Calculated properties

r2SCAN+SOC predicts that ScIrGa (10-10) (space group #189) (slab thickness = 12.1 Å) has an E_surf of 1.77 J/m². SevenNet-0 (machine-learned potential) predicts that a neutral Ge-on-Si antisite (site 2 of 4) in Si4GeSn3 (space group P3m1) (32-atom cell, from the pure elements) has an E_f of -0.12 eV. PET-MAD-S 1.6 (machine-learned potential) predicts that Ta4GaTe4S4 (space group #216) has a ΔE_f of -0.83 eV atom⁻¹. DFT-PBEsol gives a neutral Ag vacancy (next to 8 Ag, 2 Mg and 4 Y) in MgY2Ag5 (space group I4/mmm) (32-atom cell, from the pure elements) an E_f of 1.02 eV. rVV10 predicts that a 2D sheet of GaAlSeS (space group #164) (1 layer thick) has a computed direct gap E_g,dir of 2.377 eV. DFT-r2SCAN predicts that a neutral Rh interstitial in Ca2RhPd3Ge4 (space group P-4m2) (40-atom cell) has a density of states N(E) averaged over approximately E_F ± 0.4 eV of 0.429 states/eV per atom. DFT-PBEsol gives the point defect Va_Rb^× in RbAlS2 (space group #5) (simulation box of 32 atoms) (remark: doubtful) a total spin magnetic moment of the cell of 0.115 Bohr magnetons and a largest atomic spin magnetic moment of 0.016 Bohr magnetons. r2SCAN+rVV10+SOC predicts that Ti2Ru2NiAl (space group #156) has a density of states N(E) averaged over approximately E_F ± 0.4 eV of 0.722 states/eV per atom. mBEEF predicts that a thin film exposing the (010) face of MgNi5 (~11 Å thick, outermost Ni replaced by Pt) (remark: doubtful) has a vacuum work function of 5.49 eV. EV93 predicts that Fe4PdPtNi10 (space group #10) has a density of states N(E) averaged over approximately E_F ± 0.4 eV of 0.810 states/eV per atom, a DOS spin polarization near E_F of -64.04 % and a largest atomic spin magnetic moment of 3.031 Bohr magnetons. DFT-HSE06 gives TiV4Mo (space group Cmmm) a ΔE_f of -0.03 eV atom⁻¹. DFT (LDA) predicts that Ni3Cu2Ga (100) (space group #65) (slab thickness = 7.3 Å) has a density of states N(E) averaged over approximately E_F ± 0.2 eV of 0.747 states/eV per atom. rSCAN gives In2HfSiO7 (space group #8) (remark: doubtful: it includes the strain energy of another functional's geometry) a ΔE_f of -2.69 eV atom⁻¹. DFT-PBEsol gives the point defect N_O (next to 2 Hf and 1 Nb) in HfNbO4 (space group #113) (substitution level 1/16) an energy of substitution of 2.44 eV. r2SCAN+SOC gives the (100) surface of In3B2PAs4 (space group Imm2) (5.7 Å film) (remark: doubtful: it includes the strain energy of another functional's geometry) an E_surf of 0.56 J/m². DFT-r2SCAN predicts that the point defect Va_La^× in CaLa6Te8 (space group #139) (30-atom supercell, elemental reference states) has an E_f of 2.39 eV.